Relaxed structures from a DFT study of Ru(EtCp)(dmpd) adsorbed on Ru(10-15) precovered with 1.2 dmpd per nm²

They can include metastable forms and reference structures, such as a clean host or a free molecule. Learned potentials proposed many of the starting structures, and made any amorphous part.

A slab (C28H42Ru101), relaxed in rev-vdW-DF2 with the first 50 atoms held:
171
Lattice="14.2115 0 0 -6.4626 11.9131 0 0 0 25" pbc="T T F"
Ru 7.378 0.919 6
Ru 6.086 3.301 6
Ru 4.793 5.684 6
Ru 3.501 8.067 6
Ru 2.208 10.449 6
Ru 0.273 0.148 6.134
Ru -1.02 2.53 6.134
Ru -2.312 4.913 6.134
Ru -3.605 7.296 6.134
Ru -4.897 9.678 6.134
Ru 4.793 1.058 6.803
Ru 3.501 3.441 6.803
Ru 2.208 5.824 6.803
Ru 0.916 8.206 6.803
Ru -0.377 10.589 6.803
Ru 11.899 0.287 6.937
Ru 10.607 2.67 6.937
Ru 9.314 5.053 6.937
Ru 8.022 7.435 6.937
Ru 6.729 9.818 6.937
Ru 2.208 1.198 7.607
Ru 0.916 3.581 7.607
Ru -0.377 5.963 7.607
Ru -1.669 8.346 7.607
Ru -2.962 10.729 7.607
Ru 9.314 0.427 7.741
Ru 8.022 2.81 7.741
Ru 6.729 5.192 7.741
Ru 5.437 7.575 7.741
Ru 4.144 9.957 7.741
Ru -0.377 1.338 8.411
Ru -1.669 3.72 8.411
Ru -2.962 6.103 8.411
Ru -4.254 8.485 8.411
Ru -5.547 10.868 8.411
Ru 6.729 0.567 8.544
Ru 5.437 2.949 8.544
Ru 4.144 5.332 8.544
Ru 2.852 7.714 8.544
Ru 1.559 10.097 8.544
Ru 11.25 1.477 9.214
Ru 9.957 3.86 9.214
Ru 8.665 6.242 9.214
Ru 7.372 8.625 9.214
Ru 6.08 11.008 9.214
Ru 4.144 0.706 9.348
Ru 2.852 3.089 9.348
Ru 1.559 5.471 9.348
Ru 0.267 7.854 9.348
Ru -1.026 10.237 9.348
Ru 8.665 1.616 10.014
Ru 7.36 3.995 9.989
Ru 6.072 6.383 10.002
Ru 4.795 8.77 10.012
Ru 3.494 11.146 10.011
Ru 1.568 0.844 10.123
Ru 0.282 3.214 10.119
Ru -1.024 5.628 10.135
Ru -2.326 7.994 10.123
Ru -3.597 10.363 10.142
Ru 6.072 1.768 10.79
Ru 4.781 4.144 10.788
Ru 3.499 6.529 10.775
Ru 2.202 8.903 10.81
Ru 0.905 11.265 10.788
Ru 13.173 1.002 10.935
Ru 11.89 3.35 10.918
Ru 9.307 8.113 10.939
Ru 8.01 10.514 10.946
Ru 10.607 5.771 10.954
Ru 3.462 1.893 11.636
Ru 2.178 4.262 11.62
Ru 0.899 6.648 11.584
Ru -1.71 11.431 11.635
Ru 10.589 1.119 11.704
Ru 9.321 3.517 11.675
Ru 7.976 5.889 11.698
Ru 6.712 8.28 11.723
Ru -0.404 9.024 11.696
Ru 5.418 10.65 11.711
Ru 0.904 1.994 12.333
Ru -0.403 4.382 12.326
Ru -4.277 11.548 12.316
Ru -3.004 9.111 12.386
Ru 7.978 1.208 12.482
Ru 5.398 6.035 12.463
Ru -1.619 6.734 12.521
Ru 4.157 8.402 12.464
Ru 2.808 10.75 12.477
Ru 6.705 3.714 12.588
Ru 11.263 4.537 13.082
Ru 7.447 11.763 13.133
Ru 5.527 1.449 13.236
Ru 12.49 2.144 13.169
Ru 9.818 6.736 13.189
Ru 8.693 9.406 13.159
Ru 0.303 10.927 13.243
Ru 4.141 3.819 13.252
Ru 2.857 6.182 13.28
Ru 1.567 8.607 13.277
H 9.075 3.528 13.973
H 0.085 4.896 14.037
C -0.633 5.823 14.215
C 8.2 4.148 14.274
Ru -0.881 8.632 14.336
H 8.299 1.546 14.393
H -3.132 10.694 14.401
C 7.212 1.863 14.608
H 10.615 0.864 14.687
C 8.67 5.485 14.72
C 7.121 3.34 14.768
H -1.43 5.391 14.847
C 11.318 1.664 14.946
C 1.609 7.086 14.879
H 1.852 4.314 15.05
C 10.094 5.591 14.98
H 6.817 6.592 14.95
C -2.41 10.15 15.012
H 5.71 11.148 14.981
H 10.655 4.616 15.067
C 2.787 4.881 15.088
C 0.148 6.758 15.102
H -0.719 11.639 15.103
C 6.565 11.824 15.132
H 1.815 8.154 15.235
H 6.959 9.205 15.178
C 7.92 9.741 15.159
C 12.656 1.317 15.298
C -1.08 10.621 15.326
C 7.825 11.19 15.342
H 10.857 2.527 15.434
C 2.764 6.302 15.367
H 1.572 0.877 15.523
H 6.978 1.3 15.53
C 7.75 6.386 15.503
H 3.604 4.318 15.567
H 8.236 7.346 15.699
H 0.255 2.439 15.836
H 5.785 4.754 15.772
H 10.452 6.27 15.765
H -3.585 8.424 15.818
C -2.67 9.008 15.824
H 8.67 9.272 15.813
C 6.204 3.752 15.897
H 3.923 8.03 15.945
H 5.374 3.034 15.979
C -5.227 11.878 16.034
H -1.276 3.276 16.139
H 4.787 6.489 16.123
H -4.369 11.201 16.103
C -0.783 2.294 16.16
C 3.806 6.971 16.224
C -0.515 9.739 16.312
H 1.511 10.395 16.336
H 7.499 5.941 16.482
C -0.004 6.287 16.56
C -1.527 8.774 16.617
H 0.537 5.328 16.661
H -1.05 6.097 16.839
H 6.761 3.728 16.853
C 0.77 9.982 17.042
H 0.946 0.237 17.063
H -0.764 1.948 17.21
H 3.514 6.923 17.29
H 0.445 6.981 17.286
H -1.438 7.99 17.358
H 1.186 9.03 17.412
H 6.655 0.007 17.867
C 0.576 10.95 18.219
H 1.528 11.128 18.739
H -0.145 10.55 18.947

A slab (C28H42Ru101), relaxed in rev-vdW-DF2 with the first 50 atoms held:
171
Lattice="14.2115 0 0 -6.4626 11.9131 0 0 0 25" pbc="T T F"
Ru 7.378 0.919 6
Ru 6.086 3.301 6
Ru 4.793 5.684 6
Ru 3.501 8.067 6
Ru 2.208 10.449 6
Ru 0.273 0.148 6.134
Ru -1.02 2.53 6.134
Ru -2.312 4.913 6.134
Ru -3.605 7.296 6.134
Ru -4.897 9.678 6.134
Ru 4.793 1.058 6.803
Ru 3.501 3.441 6.803
Ru 2.208 5.824 6.803
Ru 0.916 8.206 6.803
Ru -0.377 10.589 6.803
Ru 11.899 0.287 6.937
Ru 10.607 2.67 6.937
Ru 9.314 5.053 6.937
Ru 8.022 7.435 6.937
Ru 6.729 9.818 6.937
Ru 2.208 1.198 7.607
Ru 0.916 3.581 7.607
Ru -0.377 5.963 7.607
Ru -1.669 8.346 7.607
Ru -2.962 10.729 7.607
Ru 9.314 0.427 7.741
Ru 8.022 2.81 7.741
Ru 6.729 5.192 7.741
Ru 5.437 7.575 7.741
Ru 4.144 9.957 7.741
Ru -0.377 1.338 8.411
Ru -1.669 3.72 8.411
Ru -2.962 6.103 8.411
Ru -4.254 8.485 8.411
Ru -5.547 10.868 8.411
Ru 6.729 0.567 8.544
Ru 5.437 2.949 8.544
Ru 4.144 5.332 8.544
Ru 2.852 7.714 8.544
Ru 1.559 10.097 8.544
Ru 11.25 1.477 9.214
Ru 9.957 3.86 9.214
Ru 8.665 6.242 9.214
Ru 7.372 8.625 9.214
Ru 6.08 11.008 9.214
Ru 4.144 0.706 9.348
Ru 2.852 3.089 9.348
Ru 1.559 5.471 9.348
Ru 0.267 7.854 9.348
Ru -1.026 10.237 9.348
Ru 8.665 1.618 10.016
Ru 7.36 3.997 9.988
Ru 6.072 6.382 10.003
Ru 4.792 8.771 10.011
Ru 3.491 11.149 10.011
Ru 1.567 0.846 10.127
Ru 0.279 3.21 10.128
Ru -1.025 5.628 10.136
Ru -2.323 7.995 10.115
Ru -3.595 10.37 10.141
Ru 6.071 1.77 10.793
Ru 4.778 4.145 10.789
Ru 3.493 6.531 10.775
Ru 2.199 8.906 10.81
Ru 0.905 11.27 10.791
Ru 11.886 3.345 10.935
Ru 9.312 8.113 10.915
Ru 8.011 10.503 10.931
Ru 13.174 0.986 10.956
Ru 10.605 5.772 10.957
Ru 3.46 1.892 11.64
Ru 2.171 4.262 11.624
Ru 0.897 6.648 11.585
Ru -1.71 11.436 11.633
Ru 10.584 1.11 11.703
Ru 9.319 3.521 11.67
Ru 7.977 5.889 11.702
Ru 6.699 8.269 11.716
Ru -0.404 9.034 11.695
Ru 5.399 10.641 11.714
Ru 0.914 2.005 12.341
Ru -0.408 4.39 12.329
Ru -4.285 11.559 12.313
Ru -2.994 9.111 12.367
Ru 7.975 1.224 12.488
Ru 5.385 6.04 12.462
Ru -1.634 6.742 12.517
Ru 4.151 8.404 12.464
Ru 2.806 10.757 12.481
Ru 6.698 3.728 12.581
Ru 11.258 4.542 13.091
Ru 8.711 9.337 13.105
Ru 5.527 1.466 13.242
Ru 12.495 2.156 13.194
Ru 9.818 6.803 13.168
Ru 0.303 10.941 13.247
Ru 7.447 11.688 13.162
Ru 4.132 3.824 13.252
Ru 2.848 6.187 13.288
Ru 1.554 8.614 13.277
H 9.063 3.662 13.988
H 0.055 4.92 14.049
C -0.66 5.848 14.216
C 8.171 4.253 14.285
Ru -0.909 8.671 14.337
H 8.295 1.632 14.397
H -3.069 10.834 14.39
C 7.21 1.944 14.612
C 8.587 5.62 14.705
H 10.478 1.291 14.753
C 7.108 3.421 14.77
H -1.464 5.421 14.845
H 6.674 6.652 14.795
C 1.58 7.107 14.878
C 11.175 2.11 14.966
H 1.812 4.334 15.044
C 9.99 5.781 15.033
C -2.387 10.266 15.023
C 7.728 10.287 14.978
H 5.585 11.651 15.015
C 12.897 0.424 15.135
C 2.748 4.897 15.098
C 0.114 6.795 15.098
H 6.803 9.72 15.144
H -0.623 11.669 15.135
H 10.6 4.859 15.164
H 1.792 8.174 15.235
H 8.637 9.759 15.345
C -1.037 10.667 15.341
C 7.712 11.707 15.302
C 12.509 1.801 15.366
H 10.695 2.991 15.395
C 2.726 6.317 15.374
C 7.604 6.544 15.383
H 1.408 1.419 15.459
H 6.974 1.385 15.536
H 8.033 7.549 15.489
H 3.557 4.328 15.583
H 5.737 4.821 15.739
H 10.28 6.517 15.794
H -3.65 8.595 15.808
C -2.707 9.133 15.822
H -4.41 11.723 15.812
C 1.17 0.452 15.923
H 0.076 2.955 15.918
C 6.18 3.834 15.889
H 5.367 3.098 15.99
H 3.89 8.04 15.961
H 4.733 6.491 16.18
C 3.755 6.985 16.248
C -0.948 2.754 16.258
H -1.477 3.715 16.308
C -0.519 9.75 16.32
H 7.351 6.182 16.396
H 1.524 10.347 16.363
C -0.044 6.348 16.562
C -1.578 8.831 16.612
H 0.508 5.399 16.687
H 6.739 3.848 16.844
H -1.091 6.152 16.836
H 1.006 0.615 17.003
C 0.768 9.949 17.062
H -0.888 2.352 17.286
H 3.435 6.952 17.308
H 0.388 7.06 17.28
H -1.534 8.036 17.346
H 1.156 8.986 17.43
H 0.239 11.898 17.894
C 0.591 10.915 18.243
H 1.544 11.063 18.771
H -0.146 10.532 18.963

A slab (C28H42Ru101), relaxed in rev-vdW-DF2 with the first 50 atoms held:
171
Lattice="14.2115 0 0 -6.4626 11.9131 0 0 0 25" pbc="T T F"
Ru 7.378 0.919 6
Ru 6.086 3.301 6
Ru 4.793 5.684 6
Ru 3.501 8.067 6
Ru 2.208 10.449 6
Ru 0.273 0.148 6.134
Ru -1.02 2.53 6.134
Ru -2.312 4.913 6.134
Ru -3.605 7.296 6.134
Ru -4.897 9.678 6.134
Ru 4.793 1.058 6.803
Ru 3.501 3.441 6.803
Ru 2.208 5.824 6.803
Ru 0.916 8.206 6.803
Ru -0.377 10.589 6.803
Ru 11.899 0.287 6.937
Ru 10.607 2.67 6.937
Ru 9.314 5.053 6.937
Ru 8.022 7.435 6.937
Ru 6.729 9.818 6.937
Ru 2.208 1.198 7.607
Ru 0.916 3.581 7.607
Ru -0.377 5.963 7.607
Ru -1.669 8.346 7.607
Ru -2.962 10.729 7.607
Ru 9.314 0.427 7.741
Ru 8.022 2.81 7.741
Ru 6.729 5.192 7.741
Ru 5.437 7.575 7.741
Ru 4.144 9.957 7.741
Ru -0.377 1.338 8.411
Ru -1.669 3.72 8.411
Ru -2.962 6.103 8.411
Ru -4.254 8.485 8.411
Ru -5.547 10.868 8.411
Ru 6.729 0.567 8.544
Ru 5.437 2.949 8.544
Ru 4.144 5.332 8.544
Ru 2.852 7.714 8.544
Ru 1.559 10.097 8.544
Ru 11.25 1.477 9.214
Ru 9.957 3.86 9.214
Ru 8.665 6.242 9.214
Ru 7.372 8.625 9.214
Ru 6.08 11.008 9.214
Ru 4.144 0.706 9.348
Ru 2.852 3.089 9.348
Ru 1.559 5.471 9.348
Ru 0.267 7.854 9.348
Ru -1.026 10.237 9.348
Ru 8.667 1.619 10.008
Ru 7.373 4.003 10.015
Ru 6.085 6.382 10.012
Ru 4.785 8.765 10.01
Ru 3.494 11.144 10.013
Ru 1.568 0.85 10.126
Ru 0.27 3.243 10.124
Ru -1.015 5.615 10.127
Ru -2.313 7.999 10.133
Ru -3.606 10.377 10.116
Ru 6.084 1.753 10.768
Ru 4.786 4.134 10.792
Ru 3.496 6.528 10.792
Ru 2.213 8.902 10.797
Ru 0.906 11.294 10.775
Ru 13.173 0.988 10.93
Ru 10.595 5.737 10.947
Ru 9.299 8.144 10.947
Ru 8.002 10.511 10.944
Ru 11.889 3.364 10.964
Ru 3.459 1.878 11.612
Ru 0.912 6.657 11.631
Ru -0.408 9.021 11.624
Ru -1.694 11.417 11.63
Ru 10.58 1.105 11.713
Ru 9.274 3.486 11.721
Ru 2.181 4.28 11.658
Ru 8.001 5.881 11.716
Ru 6.709 8.257 11.705
Ru 5.415 10.656 11.688
Ru 0.89 2.018 12.325
Ru -1.717 6.79 12.335
Ru -2.978 9.163 12.331
Ru -4.303 11.57 12.33
Ru -0.426 4.425 12.39
Ru 8.005 1.248 12.458
Ru 6.683 3.629 12.464
Ru 5.39 5.956 12.467
Ru 4.131 8.421 12.546
Ru 2.789 10.785 12.459
Ru 10 6.947 13.095
Ru 7.41 11.768 13.078
Ru 12.624 2.203 13.157
Ru 4.154 3.799 13.247
Ru 11.252 4.54 13.162
Ru 2.903 6.199 13.237
Ru 8.714 9.342 13.182
Ru 5.444 1.427 13.291
Ru 1.58 8.571 13.256
Ru 0.281 10.935 13.302
H -0.475 7.088 14.346
H 9.839 2.706 14.421
H 1.481 5.131 14.388
H 10.81 0.932 14.612
C 11.905 0.923 14.667
H 6.442 6.179 14.677
C 4.687 8.898 14.737
H 4.658 9.992 14.748
H 5.789 11.777 14.652
C 10.143 3.7 14.788
H 9.245 4.33 14.88
H 8.453 6.559 15.049
C 5.95 8.29 14.985
C 7.136 9.083 14.98
H 6.933 10.16 15.022
C 4.484 2.153 15.105
C -0.328 6.333 15.124
H 3.583 1.542 15.237
Ru -1.222 4.299 15.203
C 0.737 5.367 15.167
H 3.834 8.428 15.241
C -4.76 9.816 15.219
C 0.42 9.791 15.162
C 5.901 0.143 15.305
H 10.1 7.287 15.296
C 8.508 8.741 15.251
H -0.57 9.35 15.329
C 5.791 1.59 15.406
H 4.341 3.207 15.43
C 5.957 6.853 15.42
H -3.713 9.588 15.436
C 0.616 11.21 15.413
H -1.518 11.52 15.356
H 8.782 0.667 15.468
H 0.36 0.858 15.488
H 1.241 9.126 15.506
H -5.069 10.827 15.49
C 12.597 1.748 15.626
H 7.84 2.359 15.576
H 4.93 6.488 15.554
C 9.01 7.363 15.558
H 6.561 3.555 15.781
H 2.705 10.884 15.789
C 6.838 2.509 15.989
C 10.962 3.728 16.011
C 1.95 11.668 15.952
H 2.049 3.056 16.182
C -0.391 1.117 16.257
C -1.081 6.205 16.328
C 11.987 2.806 16.379
C 0.681 4.676 16.419
H 6.506 6.729 16.369
H 3.386 5.159 16.589
H -1.95 6.799 16.601
H 8.969 7.153 16.643
H 13.532 0.186 16.778
H 10.127 5.546 16.855
H 0.092 1.783 16.978
C 1.744 3.774 16.959
H 1.884 11.858 17.039
H 6.894 2.38 17.087
C -0.46 5.186 17.116
C 10.389 4.528 17.161
H 12.32 2.866 17.422
C 2.962 4.585 17.427
H 9.459 4.043 17.51
H 1.349 3.191 17.806
H 3.748 3.923 17.822
H 11.075 4.591 18.017
H -0.785 4.856 18.101
H 2.681 5.299 18.216

A slab (C28H42Ru101), relaxed in rev-vdW-DF2 with the first 50 atoms held:
171
Lattice="14.2115 0 0 -6.4626 11.9131 0 0 0 25" pbc="T T F"
Ru 7.378 0.919 6
Ru 6.086 3.301 6
Ru 4.793 5.684 6
Ru 3.501 8.067 6
Ru 2.208 10.449 6
Ru 0.273 0.148 6.134
Ru -1.02 2.53 6.134
Ru -2.312 4.913 6.134
Ru -3.605 7.296 6.134
Ru -4.897 9.678 6.134
Ru 4.793 1.058 6.803
Ru 3.501 3.441 6.803
Ru 2.208 5.824 6.803
Ru 0.916 8.206 6.803
Ru -0.377 10.589 6.803
Ru 11.899 0.287 6.937
Ru 10.607 2.67 6.937
Ru 9.314 5.053 6.937
Ru 8.022 7.435 6.937
Ru 6.729 9.818 6.937
Ru 2.208 1.198 7.607
Ru 0.916 3.581 7.607
Ru -0.377 5.963 7.607
Ru -1.669 8.346 7.607
Ru -2.962 10.729 7.607
Ru 9.314 0.427 7.741
Ru 8.022 2.81 7.741
Ru 6.729 5.192 7.741
Ru 5.437 7.575 7.741
Ru 4.144 9.957 7.741
Ru -0.377 1.338 8.411
Ru -1.669 3.72 8.411
Ru -2.962 6.103 8.411
Ru -4.254 8.485 8.411
Ru -5.547 10.868 8.411
Ru 6.729 0.567 8.544
Ru 5.437 2.949 8.544
Ru 4.144 5.332 8.544
Ru 2.852 7.714 8.544
Ru 1.559 10.097 8.544
Ru 11.25 1.477 9.214
Ru 9.957 3.86 9.214
Ru 8.665 6.242 9.214
Ru 7.372 8.625 9.214
Ru 6.08 11.008 9.214
Ru 4.144 0.706 9.348
Ru 2.852 3.089 9.348
Ru 1.559 5.471 9.348
Ru 0.267 7.854 9.348
Ru -1.026 10.237 9.348
Ru 8.67 1.619 10.018
Ru 7.364 3.993 9.989
Ru 6.072 6.38 10.002
Ru 4.793 8.767 10.009
Ru 3.493 11.152 10.012
Ru 1.563 0.846 10.129
Ru 0.28 3.216 10.114
Ru -1.023 5.636 10.127
Ru -2.329 7.997 10.119
Ru -3.603 10.367 10.149
Ru 6.072 1.768 10.791
Ru 4.779 4.145 10.788
Ru 3.498 6.531 10.777
Ru 2.2 8.906 10.809
Ru 0.905 11.267 10.789
Ru 13.176 0.986 10.922
Ru 11.888 3.344 10.934
Ru 9.305 8.112 10.929
Ru 8.007 10.498 10.921
Ru 10.609 5.77 10.959
Ru 3.453 1.891 11.643
Ru 2.178 4.266 11.618
Ru 0.905 6.658 11.581
Ru -1.722 11.432 11.638
Ru 10.602 1.102 11.72
Ru 9.327 3.513 11.69
Ru 7.978 5.885 11.699
Ru 6.715 8.271 11.717
Ru -0.408 9.03 11.7
Ru 5.413 10.637 11.703
Ru 0.884 2.018 12.325
Ru -0.396 4.422 12.307
Ru -4.316 11.557 12.324
Ru -3.009 9.116 12.387
Ru 7.982 1.21 12.484
Ru 5.393 6.031 12.465
Ru -1.623 6.759 12.509
Ru 4.153 8.397 12.463
Ru 2.808 10.755 12.477
Ru 6.701 3.711 12.585
Ru 11.279 4.553 13.087
Ru 7.36 11.725 13.113
Ru 5.524 1.445 13.234
Ru 12.58 2.203 13.171
Ru 9.814 6.75 13.189
Ru 8.681 9.399 13.161
Ru 0.299 10.931 13.243
Ru 4.138 3.82 13.252
Ru 2.857 6.184 13.287
Ru 1.562 8.61 13.28
H 9.071 3.523 13.978
H 0.08 4.936 14.018
C -0.651 5.848 14.202
C 8.188 4.142 14.263
Ru -0.901 8.663 14.343
H 8.303 1.545 14.389
H -3.081 10.816 14.46
C 7.212 1.856 14.606
C 8.644 5.483 14.707
C 7.11 3.331 14.76
H -1.445 5.402 14.827
H 10.641 0.153 14.907
H 6.76 6.531 14.92
C 1.588 7.088 14.882
H 5.007 10.243 14.871
H 1.815 4.302 15.021
C 10.065 5.595 14.979
H 6.062 8.837 15.024
H 10.616 4.617 15.078
C 2.749 4.868 15.081
C 0.122 6.778 15.098
C -2.38 10.242 15.066
C 13.642 0.207 15.25
H 1.805 8.15 15.245
C 8.404 9.966 15.241
C 7.138 10.692 15.179
H -0.625 11.652 15.152
C 12.551 1.181 15.255
C -1.286 2.56 15.287
H -0.232 2.817 15.443
C 2.727 6.285 15.375
C 5.895 9.861 15.391
C -1.028 10.65 15.363
H 0.408 0.635 15.511
H 6.989 1.297 15.533
C 7.701 6.368 15.476
C 11.126 0.826 15.629
H 3.556 4.296 15.569
H 8.157 7.346 15.645
H -4.957 10.585 15.557
H 10.516 1.741 15.675
H 12.226 3.265 15.745
H 5.753 4.733 15.755
H 10.414 6.286 15.758
H 8.353 9.041 15.827
C 6.188 3.739 15.887
H -3.61 8.546 15.852
C -2.671 9.091 15.853
H 5.368 3.01 15.975
H 3.854 8 16.039
H 4.741 6.465 16.161
C 3.751 6.929 16.269
C -0.482 9.728 16.323
H 1.568 10.309 16.325
H 7.467 5.938 16.465
C -0.043 6.29 16.55
H 5.67 9.811 16.474
H 11.101 0.342 16.622
H 0.487 5.324 16.64
C -1.526 8.796 16.622
H 6.745 3.73 16.843
H -1.093 6.106 16.82
C 0.82 9.923 17.039
H 3.448 6.832 17.329
H 0.408 6.968 17.289
H -1.461 7.996 17.349
H 1.205 8.958 17.406
H 0.329 11.883 17.868
C 0.677 10.899 18.217
H 1.641 11.04 18.726
H -0.051 10.529 18.954

A slab (C28H42Ru101), relaxed in rev-vdW-DF2 with the first 50 atoms held:
171
Lattice="14.2115 0 0 -6.4626 11.9131 0 0 0 25" pbc="T T F"
Ru 7.378 0.919 6
Ru 6.086 3.301 6
Ru 4.793 5.684 6
Ru 3.501 8.067 6
Ru 2.208 10.449 6
Ru 0.273 0.148 6.134
Ru -1.02 2.53 6.134
Ru -2.312 4.913 6.134
Ru -3.605 7.296 6.134
Ru -4.897 9.678 6.134
Ru 4.793 1.058 6.803
Ru 3.501 3.441 6.803
Ru 2.208 5.824 6.803
Ru 0.916 8.206 6.803
Ru -0.377 10.589 6.803
Ru 11.899 0.287 6.937
Ru 10.607 2.67 6.937
Ru 9.314 5.053 6.937
Ru 8.022 7.435 6.937
Ru 6.729 9.818 6.937
Ru 2.208 1.198 7.607
Ru 0.916 3.581 7.607
Ru -0.377 5.963 7.607
Ru -1.669 8.346 7.607
Ru -2.962 10.729 7.607
Ru 9.314 0.427 7.741
Ru 8.022 2.81 7.741
Ru 6.729 5.192 7.741
Ru 5.437 7.575 7.741
Ru 4.144 9.957 7.741
Ru -0.377 1.338 8.411
Ru -1.669 3.72 8.411
Ru -2.962 6.103 8.411
Ru -4.254 8.485 8.411
Ru -5.547 10.868 8.411
Ru 6.729 0.567 8.544
Ru 5.437 2.949 8.544
Ru 4.144 5.332 8.544
Ru 2.852 7.714 8.544
Ru 1.559 10.097 8.544
Ru 11.25 1.477 9.214
Ru 9.957 3.86 9.214
Ru 8.665 6.242 9.214
Ru 7.372 8.625 9.214
Ru 6.08 11.008 9.214
Ru 4.144 0.706 9.348
Ru 2.852 3.089 9.348
Ru 1.559 5.471 9.348
Ru 0.267 7.854 9.348
Ru -1.026 10.237 9.348
Ru 8.675 1.621 10.005
Ru 7.377 3.996 10.012
Ru 6.087 6.38 10.016
Ru 4.795 8.77 10.016
Ru 3.51 11.157 10.005
Ru 1.565 0.844 10.112
Ru 0.268 3.229 10.126
Ru -1.02 5.608 10.125
Ru -2.306 7.998 10.122
Ru -3.598 10.381 10.131
Ru 6.066 1.756 10.767
Ru 4.784 4.14 10.784
Ru 3.506 6.511 10.766
Ru 2.194 8.881 10.784
Ru 0.906 11.283 10.776
Ru 13.167 0.984 10.949
Ru 10.601 5.752 10.94
Ru 9.313 8.124 10.914
Ru 7.998 10.535 10.934
Ru 11.871 3.37 10.966
Ru 2.174 4.244 11.629
Ru 0.87 6.648 11.615
Ru -0.411 9.032 11.647
Ru 3.482 1.886 11.658
Ru 9.296 3.539 11.702
Ru 7.998 5.876 11.703
Ru 6.69 8.242 11.716
Ru 5.434 10.641 11.717
Ru -1.689 11.422 11.664
Ru 10.568 1.112 11.795
Ru 0.868 2.036 12.347
Ru -1.672 6.784 12.322
Ru -2.987 9.197 12.35
Ru -0.41 4.399 12.357
Ru 5.408 6.007 12.45
Ru -4.294 11.509 12.388
Ru 8.015 1.265 12.482
Ru 6.701 3.621 12.45
Ru 4.091 8.393 12.49
Ru 2.765 10.771 12.464
Ru 12.639 2.169 13.143
Ru 8.688 9.294 13.084
Ru 7.412 11.754 13.143
Ru 5.496 1.413 13.21
Ru 11.343 4.667 13.17
Ru 2.856 6.098 13.235
Ru 9.983 7.01 13.151
Ru 1.627 8.507 13.237
Ru 4.206 3.716 13.314
Ru 0.333 10.956 13.26
C 10.573 1.465 14.034
H 5.149 10.774 14.058
H 10.566 2.57 14.219
C 9.123 1.077 14.335
C 2.442 11.526 14.457
H 4.306 8.562 14.557
C 5.831 11.481 14.577
H 3.552 1.079 14.714
C 11.769 0.915 14.763
C 3.205 8.4 14.789
H 6.989 6.349 14.865
Ru -4.775 10.737 14.947
H 4.952 6.43 14.996
H 1.444 11.317 14.976
H 8.316 5.214 15.091
C 3.932 6.045 15.144
C 8.867 7.336 15.073
H -1.289 7.636 15.11
H 7.119 8.652 15.121
C 8.217 8.678 15.05
H 3.182 10.974 15.066
H 8.507 2.998 15.171
H -1.206 10.787 15.193
C 5.06 3.834 15.335
H 6.029 4.338 15.313
C 11 4.852 15.301
H -0.84 5.928 15.328
C -2.979 6.265 15.316
C 2.912 7.046 15.274
C -3.925 7.333 15.284
C 2.977 0.505 15.447
H 1.012 1.607 15.446
C 8.481 1.928 15.428
C 3.861 4.611 15.411
C 7.938 6.195 15.401
H -3.482 8.328 15.432
H 1.729 4.114 15.539
H 2.899 9.22 15.454
H 6.277 11.018 15.471
H 7.424 1.647 15.566
H 10.008 4.476 15.56
C -1.562 6.7 15.623
H 11.819 4.276 15.743
C 1.625 0.802 15.844
H 5.072 2.878 15.87
H 8.566 9.304 15.94
H 1.045 7.803 16.032
C 12.042 1.498 16.142
C 2.667 3.992 16.102
H 1.164 6.039 16.146
H 2.837 2.92 16.243
C 1.735 6.967 16.222
C -1.635 10.714 16.217
C -3.015 11.287 16.204
H 11.658 2.516 16.258
H 13.114 1.5 16.387
H 9.004 1.782 16.397
H 7.726 6.174 16.488
H -1.678 9.641 16.465
H -1.471 6.868 16.714
C -5.218 11.762 16.84
H 11.533 0.871 16.901
H 5.805 0.603 16.971
H 2.536 4.44 17.102
C -4.096 10.885 17.052
H 0.292 11.027 17.194
C -0.727 11.444 17.215
H 2.098 7.057 17.263
H -6.18 11.707 17.345
H -4.068 10.039 17.738
H -1.115 11.357 18.241
